Computed values

* wurtzite AlN alloyed with Mg and Si at 16.7% and 16.7% of the cation sites, respectively, (0001) film, +2% epitaxial strain, one Al32Mg8Si8N48 SQS supercell, single-domain state: r2SCAN+rVV10 (remark: not checked against measurements) elastic stiffness coefficient c11 (Voigt notation) 338 GPa, elastic stiffness coefficient c12 (Voigt notation) 105 GPa, elastic stiffness coefficient c13 (Voigt notation) 103 GPa, elastic stiffness coefficient c33 (Voigt notation) 293 GPa, elastic stiffness coefficient c44 (Voigt notation) 120 GPa
* the gas-phase ion-pair formation e⁻ + CF3CHFCF3 → i-C3F7⁺ + H⁻ + e⁻, parent molecule: 1,1,1,2,3,3,3-heptafluoropropane: r2SCAN-D4//ωB97X-D3(BJ) (remark: not checked against measurements) thermochemical threshold at 0 K 13.42 eV
* the reaction BH2F* → BH2* + F* on Mo(111): RPBE//rev-vdW-DF2 E_a from the adsorbed reactant 0.05 eV, apparent activation barrier, referenced to the gas-phase reactant -1.25 eV
* C (carbon) in Fd-3m, ordered alloy with Sn substituting for 1 of 16 C atoms, C15Sn (F-43m), uncharged cell, stretched in the [111] direction with all other strains free to relax: PBEsol (remark: not checked against measurements; the pure host may fail in another way; earlier instabilities weren't tested) change in ideal tensile strength relative to the pure host -79.1 %
* gas-phase reaction SiH2Cl2 + (CH3)2NNH2 → SiH2ClNHN(CH3)2 + HCl: CCSD(T)//ωB97X-D3(BJ) enthalpy change from reactants to products at 298 K 19.7 kJ mol⁻¹
* clean Si(001) 2×1, reaction Si3H8(g) → SiH(SiH3)2* + H* (dissociative adsorption) at neighbouring atoms of two dimers in one row (bare Si and bare Si), 2.36 nm² surface cell: r2SCAN+rVV10 (remark: a state with two lone dangling bonds may have a lower, spin-polarized form) interatomic distance of the newly created Si-Si bond in the reaction product 2.34 Å, new H-Si bond length in the product 1.49 Å
* non-crystalline In–Ga–Zn oxide with [In]:[Ga]:[Zn] = 2:1:1, O atom (bonded to 4 In; 2.77 Å from the defect) at an O vacancy (charge +2; the missing O was bonded to 1 In and 2 Ga; nearest metals Ga at 2.3 Å, In at 2.5 Å, Ga at 2.6 Å, In at 3.1 Å and In at 3.6 Å): HSE06 on r2SCAN geometries (remark: such values missed their lab check; a learned potential made the glass) ¹⁷O quadrupole coupling C_Q (eQV_zz/h) -2.02 MHz
* the aqueous cleavage of the Ti-O bond of Ti(OH)3-OTi(OH)3 (a cluster model of TiO2) by two HF, 3 further explicit waters, etchant at 1 mol/L, its parts already together, a path on which the metal first binds the new group: LC-ωPBE-D3(BJ)/SMD//B3LYP-D4 (remark: this method missed its lab check; includes the metal's uptake of water; the metal may hold too few waters; forms with a further bridge, which can be much lower, were left out) ΔG of the reactant complex vs. separated reactants (25 °C) 2.8 kJ mol⁻¹, G_rel of the 1st TS (forming Ti–F bond, 25 °C, zero at separated reactants) 26.2 kJ mol⁻¹, ΔG(INT1) at 25 °C relative to separated reactants (scissile bond intact, incoming non-water ligand coordinated to the metal) 19.7 kJ mol⁻¹, Gibbs free energy of TS2 (2 H transfers) relative to the separated reactants at 25 °C 20.6 kJ mol⁻¹, Gibbs free energy of the second intermediate (bond intact, new non-water ligand on the metal) relative to the separated reactants at 25 °C -25.8 kJ mol⁻¹, ΔG‡(TS3) relative to separated reactants (Ti–F formation + 2 H transfers, 25 °C) -0.4 kJ mol⁻¹
* the gas-phase dissociative electron attachment e⁻ + CHF2CF2CH2F → CHF2CF2CH2 + F⁻, parent molecule: 1,1,2,2,3-pentafluoropropane: r2SCAN-D4//ωB97X-D3(BJ) (remark: not checked against measurements) thermochemical threshold at 0 K 1.21 eV
* Ru in P63/mmc, Nb on Ru's site at the I2 stacking fault on (0001): PBEsol on r2SCAN geometries (remark: not checked against measurements) E_seg at the site nearest the fault plane, negative for binding -0.246 eV
* Mg in place of Al at the 180° domain wall on (21-30) in wurtzite AlN, an IDB* with a kink every 2½ cells, whose step moves those kinks, charge -1, one defect per 123 Å² of wall: r2SCAN+rVV10 shortest Mg bond length at the most stable site at the domain wall 2.00 Å, Bader charge on Mg at the lowest-energy domain-wall site 1.69 e, d_min(Mg) in the preferred domain 2.02 Å, AIM charge of Mg (Bader partitioning) in the domain of lowest energy 1.69 e
* gas-phase dissociative ionization e⁻ + AlMe2(tBu) → AlMe2⁺ + tBu + 2 e⁻: B2GP-PLYP-D3(BJ)//ωB97X-D3(BJ) (remark: not checked against measurements) thermochemical threshold at 0 K 9.01 eV